BaTiO3 [#194] | PBEsol | density 5.361 g/cm3 | mean nearest-neighbor separation 2.147 Å | lattice parameter along the a axis 5.755 Å | c-axis lattice parameter 5.036 Å | avg. NN distance at the Ti site (6 neighbors) 1.964 Å; vs measured: BaTiO3 (P4mm): density = 5.9 g/cm³
W3Re [#10] | WC | DOS within ~0.2 eV of EF 0.716 states/eV per atom | mean Fermi velocity ⟨vF⟩ 6.154 10⁵ m/s